| Compound | Symmetry | System | Functional | Remark | Result |
|---|---|---|---|---|---|
| W | #223 | substitutional Ti (Ti_W) (14-fold site), 6.25% Ti | rSCAN | - | density of states within about 0.4 eV of the Fermi level 0.497 states/eV per atom |
| In2Ru2LaB | #123 | substitutional C on the B site (C_B), 1 in 4 | r2SCAN+SOC | - | substitution energy 1.00 eV |
| MoCo2 | Cmcm | (001) surface, 10.2 Å film | PBEsol | - | surface energy 2.96 J/m2 |
| Ru2Y3Ge4 | #12 | - | HSE06 | doubtful: it includes the strain energy of another functional's geometry | energy of formation -0.89 eV/atom |